With r2SCAN+rVV10, we obtain for a surface Ti atom (bonded to 5 N and H, and to C of the adsorbate; 0.1 Å below the adsorbate-free surface's top heavy atom) beside intact adsorbed (benzene)(1,3-cyclohexadiene)ruthenium on bare (100) face of TiN (θ = 0.86 nm⁻²) (remark: partly dissociated, with a bond stretched by over 18%) a shortest bond length Ti-N of 2.04 Å, a longest bond length Ti-N of 2.15 Å, a bond length Ti-H of 2.19 Å and a bond length Ti-C (to the adsorbate) of 2.63 Å.